Calculated properties

sellaite (magnesium fluoride), gallium replacing magnesium (Ga_Mg) by HSE06 -> d_min(Ga–F), q = +1 1.90 angstrom, Ga dopant offset from the lattice site at q = +1 0.00 angstrom, d_min(Ga–F), q = -1 2.23 angstrom, Ga dopant offset from the lattice site at q = -1 0.04 angstrom